Crystal  Symmetry  Functional  Result
Co4HfMn(3 1 1) surface  F-43m, No. 216  r2SCAN  E_surf 2.51 J/m2
ScTiSn  P4/nmm  r²SCAN+rVV10  Ep,mid/Ep,max of the three principal plasma energies 1; flat-surface absorptance averaged over the solar spectrum 49 %; luminous transmittance in daylight (10 nm film) 23 %; plasmonic quality factor −ε1/ε2 at 633 nm 0.00; optical reflectivity at a wavelength of 633 nm 52 %; polarization contrast in reflectance at 633 nm 8 points
zinc-blende beryllium polonide  -  r2SCAN  BTE-calculated LTC along the a axis at 300 K using r2SCAN 49.22 W/(m·K); lattice contribution to the thermal conductivity along b at 300 K (Boltzmann transport, r2SCAN meta-GGA) 49.22 W/(m·K); phonon thermal conductivity along the c axis at 300 K from r2SCAN Boltzmann transport calculations 49.22 W/(m·K); phonon MFP at 50% of cumulative κL at 300 K from the Boltzmann transport equation with r2SCAN 153.1 nm; isotopically pure average lattice thermal conductivity at 300 K (r2SCAN, BTE) 49.22 W/(m·K); fractional four-phonon contribution to the inverse lifetime of heat-carrying phonons at 300 K from Boltzmann transport theory at the r2SCAN level 11.9 %
BaSiP2  C2/c  AMSET without the carriers' screening of phonons (r²SCAN's bands fitted to HSE06's, with spin-orbit coupling)  relative contribution of polar optical phonons to hole scattering in the pure crystal at 600 K 96 %; ratio of the maximum p-type power factor along the best axis to the worst-axis power factor at the same carrier concentration (AMSET, 600 K) 3.4; p-type PF_max (AMSET, best axis, 600 K) 6.7 μW/(cm K²); hole conductivity σp from AMSET (10¹⁹ holes/cm³, 600 K) 2 S/cm; μh (p = 10¹⁹ cm⁻³, 600 K, AMSET) 1 cm²/(V s)